Computed values

PET-OMAD-S (machine-learned potential) gives K₄AsI [I4/mmm] a volume of 42.7 Å^3/atom. PET-MAD-S 1.6 (machine-learned potential) gives AgLiCl₂ [R-3m] (-3% uniaxial strain along [0001]) a volume of 19.2 Å^3/atom. DFT-PBEsol predicts that YGaIn₂N₄ [P3m1] has a volume of 15.0 Å^3/atom. rVV10 gives LuBaPI2 [P-6m2] (at 6 GPa) a volume of 36.3 Å^3/atom.